Computed values

Formula  Case  Theory  Remark  Result
Ti in place of one Cu atom in the top plane of the Cu(100) surface  -  RPBE on rescaled rev-vdW-DF2 geometries  the same calculation in rev-vdW-DF2 missed its lab check on pure metals; magnetic, but relaxed without spin  substitution energy (Ti taken from solid Ti, Cu returned to solid Cu) 0.71 eV; segregation energy (from the like site 5.4 Å deep, negative if this site is favored) 0.59 eV
gas-phase dissociative ionization e⁻ + mmp → CH3OCH2C(CH3)2 + O⁺ + 2 e⁻  parent molecule: 1-methoxy-2-methyl-2-propoxyl radical  CCSD(T)//ωB97X-D3(BJ)  not checked against measurements  thermochemical threshold energy at 0 K 17.44 eV